## VWTi2O8 [Pmmm]
SevenNet-l3i5 (machine-learned potential) results
remark: doubtful: it relaxed to a cell whose proportions differ from the given one's by over 8%
minimum optical phonon frequency ω_min at the Γ point (imaginary modes negative): -179.9 cm^-1

## SnTiPbSrO6 [F-43m, cubic]
PBE results
mean atomic volume: 13.2 Å^3/atom

## Pt4YSrC4 [F222, orthorhombic]
PBEsol results
mean atomic volume: 14.0 Å^3/atom

## SrHfRu4Si4 [C2/m], +0.8% biaxial strain in the (010) plane
r2SCAN results
D(E) averaged from about 0.2 eV below to about 0.2 eV above EF: 0.449 states/eV per atom

## TlO4Cl [F-43m], +0.75% biaxial strain in the (110) plane
PBE results
E_strained − E_unstrained: -0.060 meV per atom
mean in-plane normal stress in the tension-positive convention: 0.147 GPa

## Sc3C2I [P-3m1, trigonal]
PET-OMAD-S (machine-learned potential) results
remark: without LO-TO splitting
highest-frequency Γ mode without LO–TO splitting: 566 cm^-1

## Nb2CuAl [Pmmm]
r2SCAN results
mean atomic volume: 15.7 Å^3/atom

## SnSi4Ge5 [I-4m2, tetragonal]
r2SCAN results
heat of formation: 0.06 eV atom⁻¹